DFT results

Calculations on Li3NbO8 (I-42m, #121) with PBEsol yield a calculated minimum direct band gap of 2.560 eV. With BLYP, we obtain for MgCdS2 (P4/mmm) a calculated minimum direct band gap of 1.163 eV.